Computed values

| Formula | Symmetry | System | Method | Remark | Result |
|---|---|---|---|---|---|
| SrNb2O6 (011) with a BiTi8O7 (010) overlayer | - | - | r²SCAN+rVV10 | this method failed a lab check: work of separation | work of separation 0.881 J m-2 |
| Ti4GeN3 | P63/mmc | (10-10) surface | DFT (r2SCAN) | - | E_surf 1.76 J m-2 |